r2SCAN+rVV10 predicts that Sc₂MnFeAu₈ (space group I4/mmm) has a density of states within about 0.4 eV of the Fermi level of 0.389 states/eV per atom, a spin polarisation near the Fermi level of -13.31 % and a largest spin moment on one atom of 4.320 μB.